HSE06 predicts that interstitial Na in wurtzite AlN (P63mc) (charge +1) has a distance from Na to N (the 3 nearest N) of 2.09 Å, a stretching force constant between Na and N (the 3 nearest N) of 6.8 eV/Å², a distance from Na to Al (the 3 nearest Al) of 2.19 Å, a stretching force constant between Na and Al (the 3 nearest Al) of 8.0 eV/Å², a distance from Na to N (the 4th to 6th nearest N) of 2.30 Å and a stretching force constant between Na and N (the 4th to 6th nearest N) of 1.9 eV/Å².

HSE06 predicts that Na on Ga's site in wurtzite GaN (P63mc) (charge -2) has a distance from Na to N (the 3 nearest N) of 2.17 Å, a stretching force constant between Na and N (the 3 nearest N) of 5.2 eV/Å², a distance from Na to N (the 4th nearest N) of 2.20 Å and a stretching force constant between Na and N (the 4th nearest N) of 4.5 eV/Å².